First-principles data

CsSr2AsI2 (P-6m2)
functional: PBE
cell volume per atom: 43 Å^3/atom